Calculated properties

When wurtzite indium monoarsenide (P6$_3$mc) (+1.6% biaxial strain in the (10-10) plane) is calculated with DFT-LDA, the elastic strain energy is 4.544 meV atom⁻¹ and the mean in-plane stress σ$_∥$ (positive = tensile) is 1.690 GPa.
We ran PET-MAD-S 1.6 (machine-learned potential) on Ag4CuCl5 (R3m) (+2.4% biaxial strain in the (0001) plane, other dimensions held) and found that its elastic strain energy is 5.120 meV atom⁻¹ and its mean in-plane stress σ$_∥$ (positive = tensile) is 1.326 GPa.